First-principles data

| crystal | symmetry | theory | formation enthalpy [eV atom⁻¹] |
|---|---|---|---|
| Mn2RuPtP2 | Pmn21, No. 31 | PBEsol | -0.5 |